Calculated properties

* PtLaP (P$\bar{6}$m2, no. 187): r2SCAN atomic volume 21 Å³/atom
* infinite-layer CuSrO$_{2}$ (P4/mmm, no. 123): optPBE-vdW atomic volume 14 Å³/atom